First-principles data

| formula | case | theory | remark | I<sub>IR</sub> per cell (E ⊥ surface) [km/mol] |
|---|---|---|---|---|
| Q³ α-cristobalite SiO<sub>2</sub>(101) surface (4.9 SiOH nm⁻²) | band of the antisymmetric Si-C stretch of CH3 bonded to Si (mixed with the rock of CH3 bonded to Si; one mode per cell) at the reacting site after the step O-H* + SiMe3(NMe2) → O-SiMe3* + HNMe2, 1.6 nm² per periodic cell | PBEsol | not checked against measurements; the product may have lower forms; less sure, as it couples to atoms that were held | 0.0 |